Task: estimate the DFT-r2SCAN result for rhombohedral intermetallic Ca3Cu7Ga2 (R-3m).
Answer: ρλ product along the least favorable axis 18.8 ×10⁻¹⁶ Ω m²

Task: estimate the DFT-r2SCAN result for orthorhombic intermetallic Mg5Pd2 (Ibam).
Answer: ρλ product along the least favorable axis 14.6 ×10⁻¹⁶ Ω m²

Task: estimate the DFT-r2SCAN result for tetragonal intermetallic SrIr4In6 (I-42m).
Answer: ρλ product along the least favorable axis 28.9 ×10⁻¹⁶ Ω m²

Task: estimate the DFT-r2SCAN result for NiAu3Zn (Cmcm).
Answer: ρλ product along the least favorable axis 10.4 ×10⁻¹⁶ Ω m²